First-principles data

| formula | case | method | remark | ¹⁷O quadrupolar coupling constant C_Q [MHz] |
|---|---|---|---|---|
| amorphous indium gallium zinc oxide with an atomic ratio of In:Ga:Zn = 1:1:4 | O atom (bonded to 4 Zn; 2.72 Å from the defect) at interstitial H (charge -1; as a hydroxyl; nearest metals Zn at 2.5 Å, Zn at 2.5 Å, In at 2.7 Å, Zn at 2.7 Å and Zn at 2.8 Å) | LAK on r2SCAN geometries | such values missed their lab check; a learned potential made the glass; metals trap two of the electrons, and in HSE06 such forms are almost never as stable as charge +1; includes a lasting rearrangement of the glass | -2.06 |
| amorphous indium gallium zinc oxide with an atomic ratio of In:Ga:Zn = 2:3:1 | O atom (bonded to 3 Ga; 1.86 Å from the defect) at an O vacancy holding two H (charge +2; as one H on metal and a hydroxyl; the missing O was bonded to 1 In and 2 Ga; nearest metals Ga at 1.9 Å, In at 1.9 Å, Ga at 3.1 Å, Ga at 3.2 Å and Ga at 3.6 Å) | HSE06 on r2SCAN geometries | such values missed their lab check; a learned potential made the glass; includes a lasting rearrangement of the glass; the sign means little, as η is near 1 | 2.94 |
| amorphous Ga-Zn oxide (Ga:Zn = 2:1) | O atom (bonded to 2 Ga and 1 Zn; to 3 Ga without the defect; 1.82 Å from the defect) at an O vacancy (charge +2; the missing O was bonded to 2 Ga and 1 Zn; nearest metals Zn at 1.8 Å, Ga at 2.1 Å, Ga at 2.6 Å, Zn at 3.0 Å and Ga at 3.3 Å) | HSE06 on r2SCAN geometries | such values missed their lab check; a learned potential made the glass | 5.62 |
| amorphous gallium zinc oxide with an atomic Ga:Zn ratio of 5:1 | O atom (bonded to 3 Ga and 1 Zn at 1.89 to 2.41 Å), quenched sample no. 3, free of defects | r2SCAN with semicore states | such values missed their lab check; a learned potential made the glass | 3.22 |